Simulation summary

Within DFT (r2SCAN), a scandium arsenide/4H-SiC(000-1) stack is found to have a specific interface energy γi of 2.14 J/m².